Calculated properties

[r2SCAN+rVV10] Ba₂Sr₄Bi₃O₂ [I4/mmm]: electrons per atom (filled shells, O 2p) = 5.4, band centre from the Fermi level (filled shells, O 2p) = -2.28 eV
[r2SCAN+U] SrCoIrO₆ [P312]: electrons per atom (filled shells, Co 3d) = 7.1, band centre from the Fermi level (filled shells, Co 3d) = -2.74 eV, electrons per atom (filled shells, Ir 5d) = 5.9, band centre from the Fermi level (filled shells, Ir 5d) = -5.57 eV, electrons per atom (filled shells, O 2p) = 4.9, band centre from the Fermi level (filled shells, O 2p) = -3.47 eV